Computed values

Formula  System  Functional  Remark  Segregation energy from its most stable site in bulk Ru (negative if bound) (most stable site) [eV]
Mn at a (10-12)[1-210] STGB in hcp Ru  areal solute density 1.46 atoms/nm²  RPBE  the same calculation in r2SCAN missed its lab check  -0.41